B3LYP-D4/C-PCM predicts that the first intermediate in the aqueous cleavage of the Ga-Sb bond of Ga(OH)2(H2O)-SbH2 (a cluster model of GaSb) by HF (3 further explicit waters, etchant at 1 mol/L, a path on which the metal first binds the new group; at this point: with the bond whole and a new group other than water on the metal) has a Ga–Sb distance to the leaving group of 2.620 Å, a Ga-F bond length (entering group) of 1.849 Å and a bond angle between the newly attached and departing groups of 118 degrees.
B3LYP-D4/C-PCM predicts that the first intermediate (IM1) of the aqueous GaCl2(H2O)-SbH2 + HF reaction (Ga–Sb cleavage, GaSb cluster model) (3 further explicit waters, etchant at 1 mol/L, a path on which the metal first binds the new group; at this point: with the bond whole and a new group other than water on the metal) has a Ga–Sb distance to the leaving group of 2.630 Å, a Ga-F bond length (entering group) of 1.897 Å and a bond angle between the newly attached and departing groups of 111 degrees.
B3LYP-D4/C-PCM predicts that TS2 (GaCl2(H2O)-SbH2 + HBr, Ga–Sb cleavage, GaSb cluster model, aq.) (3 further explicit waters, etchant at 1 mol/L, its parts already together, a path on which the metal first binds the new group; at this point: H transfer) has a Ga–Sb distance to the leaving group of 2.631 Å and an imag. freq. (abs. value) of 498 cm⁻¹.
B3LYP-D4/C-PCM gives the intermediate in the aqueous cleavage of the Ga-Sb bond of Ga(OH)2(H2O)-SbH2 (a cluster model of GaSb) by OH⁻ (3 further explicit waters, etchant at 1 mol/L, hydrolysis; at this point: with the bond broken and no new group other than water on the metal) a Ga–Sb distance to the leaving group of 4.298 Å.